Calculated properties

Sn2GeSi9 [P3m1], neutral Sn vacancy defect (VSn) (next to 3 Ge and 1 Si), 48 atoms/cell by DFT-r2SCAN → mean radial displacement of the defect's first coordination shell (positive outward) -0.466 Å, displacement d_max of the most displaced host atom 0.567 Å
Co3Si(100) [I4/mmm], thickness t = 7.1 Å by DFT-PBEsol → magnetic moment per atom 0.83 μB per atom
K2AlF6(11-20) [P-3m1], thickness t = 11.2 Å by SG4 (remark: doubtful: it includes the strain energy of another functional's geometry) → E_surf 0.28 J/m^2
NbW3 [Fm-3m], (110) surface, 6.7 Å film by WC → density of states N(E) averaged over approximately EF ± 0.2 eV 1.051 states/eV per atom
Sc2Ag2SnS6 [C2/m], (010) surface, 11.2 Å film by HSEsol → calculated energy band gap 1.81 eV
Th2Al2C3 [Pnnm] by PET-MAD-S 1.6 (machine-learned potential) → volume 15.5 Å³ per atom
YNi4Ga2Al(10-10) [R-3m], thickness t = 4.6 Å by DFT-HSE06 → work function 4.03 eV
NbNi3 [P63/mmc], (0001) surface, 8.5 Å film by DFT-r2SCAN → work function 4.86 eV
Ru3PtAl4 [R-3m], (11-20) surface, 4.2 Å film by DFT-PBEsol → E_surf 2.57 J/m^2
anti-CdI2-type Ti2O, W at the Ti position (WTi), 1/18 substitution by TM → density of states N(E) averaged over approximately EF ± 0.4 eV 0.465 states/eV per atom
MgNi3(10-10) [P63/mmc], thickness t = 8.9 Å by DFT-HSE06 → calculated energy band gap 0.00 eV
Mn2Fe4MgZnN2 [I4/mmm] by DFT (LDA) (remark: doubtful: it includes the strain energy of another functional's geometry) → formation energy referenced to the P4/mmm phases of MnFe2ZnN and MnFe2MgN 3.593 meV atom⁻¹
Ta4WC5 [I4/mmm] by MS0 → density of states N(E) averaged over approximately EF ± 0.2 eV 0.352 states/eV per atom
CuMnGaS3 [P1] by DFT-r2SCAN → magnetic moment per atom 0.83 μB per atom
GdVO4, (100) film, about 7 Å thick by HISS → ionisation energy 9.00 eV
WPt14Pd [P4/mmm], neutral W-on-Pt antisite defect (WPt) (site 2 of 5), 32 atoms/cell by BEEF-vdW → density of states N(E) averaged over approximately EF ± 0.4 eV 1.194 states/eV per atom